Calculated properties

single iridium adatom at an A-type step, with its square microfacet, on Os(0001) by transition-state theory on PBEsol with r2SCAN+rVV10's prefactor (remark: the same calculation in r2SCAN+rVV10 missed its lab check on barriers) → jump rate per path over the step edge to the lower terrace at 25 °C 0.26 s⁻¹, jump rate per path over the step edge to the lower terrace at 100 °C 100 s⁻¹, jump rate per path over the step edge to the lower terrace at 250 °C 98000 s⁻¹, jump rate per path over the step edge to the lower terrace at 400 °C 4.4e+06 s⁻¹
gaseous AgCl, name: silver monochloride by G0W0@ωB97X-D3(BJ)//ωB97X-D3(BJ) (remark: not checked against measurements) → ionization energy of occupied level 1, counted from the highest, degenerate levels grouped 10.0 eV, ionization energy of occupied level 2, counted from the highest, degenerate levels grouped 10.4 eV, ionization energy of occupied level 3, counted from the highest, degenerate levels grouped 13.5 eV, ionization energy of occupied level 4, counted from the highest, degenerate levels grouped 13.9 eV, ionization energy of occupied level 5, counted from the highest, degenerate levels grouped 22.9 eV
(101) face of alpha-cristobalite (SiO₂) bearing 4.9 silicon-bonded CH₃ groups per square nanometer, C atom (in CHF2; bonded to H and 2 F, and to C of the surface) of reacted CF2 (turned into CHF2 (with H from the slab, on C)), adsorption density 0.61 nm⁻² by r2SCAN ΔSCF on r2SCAN+rVV10 geometries (remark: not checked against measurements; other products may be lower) → XPS chemical shift of C 1s vs. C bonded to 2 F in CF₂(g) -3.61 eV, C 1s XPS shift due to initial-state effects, relative to C with 2 bonded F neighbors in CF₂ vapor -1.44 eV, C 1s final-state shift (screening part only) vs. C bonded to 2 F in CF₂(g) -2.17 eV
gaseous HfOI2, name: diiodooxohafnium by G0W0@ωB97X-D3(BJ)//ωB97X-D3(BJ) (remark: not checked against measurements) → ionization energy of occupied level 1, counted from the highest, degenerate levels grouped 10.1 eV, ionization energy of occupied level 2, counted from the highest, degenerate levels grouped 10.4 eV, ionization energy of occupied level 3, counted from the highest, degenerate levels grouped 10.6 eV, ionization energy of occupied level 4, counted from the highest, degenerate levels grouped 10.9 eV, ionization energy of occupied level 5, counted from the highest, degenerate levels grouped 11.8 eV, ionization energy of occupied level 6, counted from the highest, degenerate levels grouped 12.0 eV